Tl2HgNp3O12 in No. 12 was studied in r2SCAN, where its electrons per atom (filled shells, Np 6d) equals 1.7, its band centre from the valence band top (filled shells, Np 6d) equals -3.87 eV, its electrons per atom (filled shells, Np 5f) equals 3.6, its band centre from the valence band top (filled shells, Np 5f) equals -2.28 eV, its electrons per atom (filled shells, O 2p) equals 4.5 and its band centre from the valence band top (filled shells, O 2p) equals -2.66 eV.
Within r2SCAN, SrNiCu3 in No. 63 is found to have an electrons per atom (filled shells, Ni 3d) of 9.0, a band centre from the Fermi level (filled shells, Ni 3d) of -1.56 eV, an electrons per atom (filled shells, Cu 3d) of 9.8 and a band centre from the Fermi level (filled shells, Cu 3d) of -2.99 eV.
Within r2SCAN, ZnGeF6 (zinc hexafluorogermanate) in No. 163 is found to have an electrons per atom (filled shells, Zn 3d) of 10, a band centre from the valence band top (filled shells, Zn 3d) of -2.17 eV, an electrons per atom (filled shells, Ge 4s) of 0.5, a band centre from the valence band top (filled shells, Ge 4s) of -7.17 eV, an electrons per atom (filled shells, Ge 4p) of 0.7 and a band centre from the valence band top (filled shells, Ge 4p) of -4.18 eV.
Within r2SCAN, Bi2Ge3S6 in No. 12 is found to have an electrons per atom (filled shells, Bi 6s) of 1.9, a band centre from the valence band top (filled shells, Bi 6s) of -10.74 eV, an electrons per atom (filled shells, Bi 6p) of 2.2, an electrons per atom (filled shells, Ge 4s) of 1.9, a band centre from the valence band top (filled shells, Ge 4s) of -6.92 eV and an electrons per atom (filled shells, Ge 4p) of 1.8.
Within r2SCAN, CaPd6Au2 in P42/mnm is found to have an electrons per atom (filled shells, Pd 4d) of 9.4, a band centre from the Fermi level (filled shells, Pd 4d) of -2.11 eV, an electrons per atom (filled shells, Au 5d) of 9.7 and a band centre from the Fermi level (filled shells, Au 5d) of -4.08 eV.
Within r²SCAN+U, layered Li2MnO3 in No. 12 is found to have an electrons per atom (filled shells, Mn 3d) of 4.8, a band centre from the valence band top (filled shells, Mn 3d) of -3.52 eV, an electrons per atom (filled shells, O 2p) of 5.1 and a band centre from the valence band top (filled shells, O 2p) of -2.31 eV.
Within r²SCAN+rVV10, RbSb2 in C2/m is found to have an electrons per atom (filled shells, Rb 4p) of 6.0, a band centre from the valence band top (filled shells, Rb 4p) of -12.32 eV, an electrons per atom (filled shells, Sb 5s) of 1.7, a band centre from the valence band top (filled shells, Sb 5s) of -9.19 eV, an electrons per atom (filled shells, Sb 5p) of 3.5 and a band centre from the valence band top (filled shells, Sb 5p) of -2.57 eV.
Within r2SCAN, Ni2SbAs in Pbcm is found to have an electrons per atom (filled shells, As 4s) of 1.7, a band centre from the Fermi level (filled shells, As 4s) of -11.70 eV, an electrons per atom (filled shells, As 4p) of 3.7 and a band centre from the Fermi level (filled shells, As 4p) of -4.27 eV.